compound, case, method, remark, energy change per molecule on reaction of the gas with the uncoated surface (negative if energy is released) [eV]
pristine (111) facet of Rh, "ordered monolayer of the thiol C11H24S (R-SH → RS* + ½ H2, R = undecyl), 5.36 molecules per nm², 1 per cell", optB88-vdW on rev-vdW-DF2 geometries, not checked against measurements, -2.98